We ran DFT (LDA) on monoclinic Ba4Si5Ge3 (C2) and found that its density of states N(E) averaged over approximately EF ± 0.4 eV is 0.342 states/eV per atom.